Computed values

crystal; space group; case; theory; remark; result
tetragonal (P42/nmc) HfO2 with La on 12.5% of the cation sites and W on 6.25% of the cation sites; -; stress-free, one quasi-random Hf26La4W2O64 cell; PBEsol; "not checked against measurements; the tetragonal cell is distorted, and is tetragonal only on average"; calculated E_gap (counting any defect levels) 2.96 eV
Si(CH3)3(OC(CF3)(CHC(CF3)(O))) adsorbed on the Ir(111) surface; -; -; rev-vdW-DF2; -; length of the longest C-F bond within the adsorbed species 1.37 Å
wurtzite Al0.75Sc0.25N with Y on 16.7% of the cation sites; -; (0001) film at -1% biaxial strain, one quasi-random Al28Sc12Y8N48 cell; r²SCAN+rVV10; -; "Bader charge of Al (average) 2.49 e; Bader charge of Y (average) 1.96 e; Bader charge of Sc (average) 1.88 e; Bader charge of N (average) -2.25 e"
anatase TiO2; I41/amd; W on Ti's site, with the pure elements as reservoirs; rev-vdW-DF2 with HSE06 band edges; not checked against measurements; "ΔH_f (E_F = E_VBM + E_g/2) 0.86 eV; energetically most favorable charge state, Fermi level halfway between VBM and CBM 2 e"
bare monoclinic HfO2(-111); -; ordered monolayer of the phosphonic acid C11H23O3P (R-PO(OH)2 → RPO3H* + H*, R = undec-10-enyl, H* on a surface anion), 2.29 molecules per nm², 1 per cell; rev-vdW-DF2; "this kind of calculation missed its lab check; such tilts were far too large; protons moved, so the layer isn't quite the equation's product"; chain tilt angle from the surface normal 68 °
aqueous cleavage of the Si-O bond of SiH(OH)2-OSiH3 (a cluster model of hydrogen silsesquioxane) by water (helped by H3PO4); -; 3 additional explicit H₂O, etchant at 1 mol L⁻¹, associative reaction path; LC-ωPBE-D3(BJ)/SMD//B3LYP-D4; "this method missed its lab check; the change with temperature is unreliable"; "log₁₀(k_TST/s⁻¹) per bond (80 °C, [etchant] = 1 M) -0.5; log₁₀(k_TST/s⁻¹) per bond (160 °C, [etchant] = 1 M) -0.1"
zinc-blende GaSb; -; Ge_Ga defect, charge state +1, free-carrier scattering neglected, defect concentration 1 × 10²⁰ cm⁻³, T = 300 K, RTA; PBEsol (partly with r²SCAN force constants) + T-matrix and Boltzmann transport; "the same calculation in r2SCAN missed its lab check on dopants that give free carriers; the defect's scattering is probably a little low; the change in the bonds probably reaches beyond the atoms calculated; the host's gap nearly or wholly closes in this functional"; "frequency below which phonons contribute 50% of κ_L 1.1 THz; phonon mean free path ℓ at which the normalised accumulated κ is 50% 440 nm"
polar o-HfO2 with 3.12% of the cations replaced by Cd and 1.56% of the O sites left vacant as compensation; -; zero pressure, single Hf31CdO63 SQS realization, uniform (no nucleation or domain walls) switching through the tetragonal phase; HSE06 on r²SCAN+rVV10 geometries; not checked against measurements; switching barrier E_b 62.1 meV per formula unit
a-C:H network whose H atomic fraction is 36% (represented by C96H54); -; one CO molecule, most favorable site in one cell, center to nearest glass atom 2.64 Å before insertion, shortest contact after insertion 2.67 Å for O–H; PBE0-D3(BJ) on r²SCAN+rVV10 geometries; "not checked against measurements; the glass is a bond-switching model; for the intact gas, which may also react with the glass"; solution energy E_sol (gas-phase reference, negative = bound) -0.31 eV
Ni3Mg2P; R-3m, No. 166; J ⟂ [-12-10] within the (10-10) surface plane, single crystal, Fuchs-Sondheimer-type diffuse surfaces with p = 0; r²SCAN + a Boltzmann size-effect model; "not checked against measurements; its bulk resistivity comes from a calculation that missed its lab check"; "resistivity of a 5 nm wide square wire at 295 K 18.1 uOhm cm; resistivity of a 10 nm wide square wire at 295 K 13.6 uOhm cm; resistivity of a 20 nm wide square wire at 295 K 11.4 uOhm cm"
alpha-quartz SiO2; P3221; C on Si's site next to interstitial Na, charge +1, C1 symmetry, local vibrational mode: the 2nd highest of 5, in a phonon gap; r2SCAN; -; "KE(defect C)/KE(mode) 0.41; kinetic energy fraction of the mode localized on an O atom near the defect 0.14; mode kinetic energy fraction on O at 1.41 Å from the defect's C 0.13; mode kinetic energy fraction on O at 1.37 Å from the defect's C 0.03; mode kinetic energy fraction on O at 1.42 Å from the defect's C 0.03; angle of the mode eigenvector to the crystallographic c axis at the defect's carbon atom 68 °"
Mo(C2H5)(ads) → Mo(ads) + C2H5(ads) on Mo(110); -; -; harmonic transition-state theory on r²SCAN+rVV10//rev-vdW-DF2; the same calculation in rev-vdW-DF2 missed its lab check on barriers; "200 °C forward rate constant, log10(k/s⁻¹) 11.0; 300 °C forward rate constant, log10(k/s⁻¹) 11.3; 400 °C forward rate constant, log10(k/s⁻¹) 11.5; lg(k_rev/s⁻¹) at 300 °C, site-normalised, unit coverages 8.0"
Al solute at the (10-11)[1-210] STGB in hcp Ru; -; substitutional solute on the Ru site, 2.53 atoms nm⁻²; PBEsol + Landauer transport; "the same calculation in r2SCAN missed its lab check on pure metals' clean boundaries; may not be converged"; "impurity-induced excess boundary resistance (resistance × area) 0.285 fΩ m²; areal resistance 0.568 fΩ m²; mean reflection coefficient for electrons 47.9 %; area-normalized Landauer conductance 0.8421 ×10¹⁵ S/m²"
[Al(C5H7O2)(H2O)4]2+ = [Al(C5H7O2)(OH)(H2O)3]+ + H+ (aqueous); -; ligand, in any protonation state: acetylacetonate; r²SCAN-D4/SMD//B3LYP-D4 with 12 explicit outer waters; "the same calculation in ωB97M-V/SMD missed its lab check; the method's mean absolute error on like measurements is 2.6 log units"; acidity constant pK_a at 25 °C 6.4
H-terminated Si0.5Ge0.5(100)-(2×1) (one H per dimer atom); -; reaction Ge-H* + SiH2Cl2 → Ge-Cl* + SiH3Cl, simulation cell cross-section 1.22 nm²; ωB97M-V//r²SCAN+rVV10 with a CCSD(T) cluster correction; "r2SCAN+rVV10 missed its lab check on barriers; one random arrangement of the alloy"; saddle-point energy relative to the isolated reactants 1.28 eV
adsorbed CH3C(CH2)CH3 on Al/Co-terminated CoAl(110); -; -; RPBE//rev-vdW-DF2; the same calculation in rev-vdW-DF2 missed its lab check; "binding energy to the surface (negative if bound) -0.08 eV; formation energy (reference species: CH4(g), H2(g)) 3.60 eV"
(110) superlattice composed of the perovskites SrTiO3 and CaTiO3; -; 1/1 cation-plane stacking, zero stress, P42mc symmetry; r²SCAN+rVV10; not checked against measurements; "effective coordination number (ECN) of calcium 7.6; maximum displacement of calcium atoms from their ideal sites 0.45 Å; average bond length d_av of Ti 1.942 Å; minimum bond length around Ti 1.839 Å; effective coordination number (ECN) of titanium 5.6; maximum displacement of titanium atoms from their ideal sites 0.15 Å"
InGaZnO4 in non-crystalline form; -; reaction Ga-O + HF → Ga-F + H-O of one molecule with one Ga-O bond, at one 1.92 Å bond picked as typical, with the attacked Ga bonded to 5 O, and the leaving O to 1 Ga, 2 Zn and 1 In at angles of 102°, 105° and 109° to the bond; rev-vdW-DF2 on r²SCAN+rVV10 geometries; "the same calculation in r2SCAN+rVV10 missed its lab check on reaction energies; a learned potential made the glass; other bonds change too; the search is unsure in glasses with a metal; the molecule falls apart with no barrier; the attacked bond doesn't fully break; includes a lasting rearrangement of the glass"; E(product) − E(empty glass) − E(free molecule) -0.32 eV
amorphous Ga-Zn oxide (Ga:Zn = 1:1); -; "H atom (neighbours Ga at 1.67 Å (which has 3 O), Zn at 1.70 Å (3 O); nearest O at 2.62 and 2.72 Å) at an O vacancy holding one H (charge -1; as H on metal; the missing O was bonded to 2 Ga and 2 Zn; nearest metals Zn at 1.9 Å, Ga at 2.1 Å, Ga at 2.1 Å, Zn at 2.2 Å and Zn at 3.2 Å)"; LAK on r²SCAN geometries; "such values missed their lab check, which had only other elements; a learned potential made the glass; metals trap two of the electrons, and in HSE06 such forms are almost never as stable as charge +1"; "²H quadrupolar coupling constant (C_Q) 0.067 MHz; asymmetry parameter η of the electric field gradient tensor 0.45"
amorphous phase of In-Ga-Zn-O with 4:1:1 cation stoichiometry; -; "O atom (bonded to 2 In and 2 Zn; 3.11 Å from the defect) at an O vacancy (charge +2; the missing O was bonded to 1 In, 1 Ga and 2 Zn; nearest metals In at 2.3 Å, Zn at 2.4 Å, Zn at 2.5 Å, Ga at 3.1 Å and Zn at 3.2 Å)"; r2SCAN; "such values missed their lab check; a learned potential made the glass; includes a lasting rearrangement of the glass"; "¹⁷O quadrupolar coupling constant C_Q -1.77 MHz; asymmetry parameter η of the electric field gradient tensor 0.52"
single Al adatom at a B-type step on Al(111) with 50% Si in the edge row, at every other site; -; -; transition-state theory on r²SCAN+rVV10; "this method missed its lab check on barriers; the added element's arrangement is assumed; the prefactor is assumed, and may be tenfold off; only a scale, as the barrier is under 3 kT"; "step-down rate per path via exchange with a step-edge atom at 100 °C 2.8e+11 s⁻¹; step-down rate per path via exchange with a step-edge atom at 250 °C 6.1e+11 s⁻¹; step-down rate per path via exchange with a step-edge atom at 400 °C 9.3e+11 s⁻¹"
gas-phase reaction GeH3(OH) → GeH2(OH) + H; -; -; a collision-limit estimate on ωB97M-V//PBE0-D3(BJ); not checked against measurements; "upper limit of log10 k∞ (k∞ in s⁻¹) at 200 °C -21.0; upper limit of log10 k∞ (k∞ in s⁻¹) at 300 °C -14.4; upper limit of log10 k∞ (k∞ in s⁻¹) at 400 °C -9.7"
Cu at the Sc site in the (111)-oriented Al3Sc/TiN coincidence-lattice interface with Ti-terminated TiN; -; 1 solute per 0.87 nm², 1:4 surface unit cell match, twist angle 0°, TiN strain -3.4% and -3.4%; r2SCAN; "this method missed its lab check; an idealized interface, with no sites tried inside the TiN; the conductor would break within itself first"; "Rice-Wang change in cleavage work per impurity atom (negative when embrittling), impurity left on the TiN side of the cleaved interface 1.47 eV; solute effect on work of separation, ΔW_sep per unit area, solute on the TiN cleavage surface 0.27 J/m^2"
SiF4/monoclinic ZrO2(-111) adsorption system, bare surface; -; coverage 0.75 per nm², reacted: split into SiF3 (on O and Zr) and F (on Zr), 1 Si-F bond opened; RPBE-D3//r²SCAN+rVV10; "not checked against measurements; other products may be lower"; reaction energy for chemisorption from the gas, with reaction at the surface (negative = exothermic) -1.65 eV